Simulation summary

[PBEsol] Ag self-diffusion along the Σ11 (113)[1-10] symmetric tilt grain boundary in fcc Ag (remark: the same calculation in r2SCAN missed its lab check): vacancy formation energy E_v^f (Ag) = 0.89 eV, Ag self-interstitial atom formation energy = 2.06 eV
[ωB97M-V//r2SCAN+rVV10] amorphous Si₃N₄ with surface densities of 4.3 NH₂ and 4.3 NH per nm², reaction Mo(CO)6 → Mo(CO)5* + CO at a full inhibitor layer of pivalic acid (bound by tBuCOOH + NH2* → C5H9O2* + NH3; 3.4 per nm²), 1.16 nm² periodic slab model (remark: not checked against measurements; from a constrained structure, not a true saddle; its edge-sharing tetrahedra may be unusually reactive; one patch of a glass that a learned potential made; the slab has a lower form): E_TS − E(separated reactants) = 5.60 eV, barrier height measured from the adsorbed state = 6.01 eV, shift of the transition-state energy by the inhibitor, inhibited less uninhibited surface, each at its best site = 5.03 eV
[PBE0-D3(BJ)//ωB97X-D3(BJ)] gas-phase PF₃⁺ formation via e⁻ + Fe(PF₃)₂ → Fe(PF₃) + PF₃⁺ + 2e⁻ (remark: not checked against measurements; a ground state's spin is unsure): minimum energy thermochemically required for the reaction at 0 K = 12.22 eV
[r2SCAN+rVV10] SiO₂ glass of ordinary density modelled by the bond-switching method, reaction Si-O + HF → Si-F + H-O of one molecule with one Si-O bond, in the activated complex for reaction at Si in 4-fold O coordination, cleaving a typical 1.63 Å bond to O that links 2 Si at an angle of 130° (remark: the glass is a bond-switching model): net charge on the attacked Si by Bader partitioning = 3.27 e, q_Bader(leaving O) = -1.56 e, Bader charge on the F atom of the molecule = -0.79 e, Bader charge of the transferred hydrogen = 0.70 e
[PBE0-D3(BJ)/SMD//B3LYP-D4 with no outer waters] reaction of aqueous VO(OH)₃ with C₂H₄O₂ to form VO(C₂H₃O₂)(OH)₂(H₂O), ligand, in any protonation state: acetate (remark: not checked against measurements, and ωB97M-V/SMD's mean absolute error on binding constants is 8.1 log units): log K at 25 °C = -5.2
[ωB97M-V//ωB97X-D3(BJ)] gaseous RuI4, name: ruthenium tetraiodide (remark: not checked against measurements; a ground state's spin is unsure): adiabatic electron affinity (EA_a) = 3.84 eV
[scalar-relativistic CCSD(T)] isolated neutral Si–Ta atom pair, lowest state found, referenced to the free atoms (remark: not checked against measurements; lacks spin-orbit coupling, which matters here): two-body interaction energy at 0.9 Å separation = 186.4 eV, two-body interaction energy at 1 Å separation = 118.9 eV, two-body interaction energy at 1.1 Å separation = 75.28 eV, two-body interaction energy at 1.2 Å separation = 47.93 eV, two-body interaction energy at 1.3 Å separation = 30.78 eV, two-body interaction energy at 1.5 Å separation = 12.02 eV
[r2SCAN with HSE06 band edges] InN (indium nitride), Co at an interstitial site, at Δμ(Co) = -0.07 eV vs. the element (remark: an unsure finite-size correction; a lower state may be missing; not checked against measurements): defect formation energy of the +3 charge state for E_F at the valence band edge = 0.35 eV, defect formation energy of the +2 charge state for E_F at the valence band edge = 0.41 eV, formation energy ΔE_f with the Fermi level at the center of the bandgap = 1.08 eV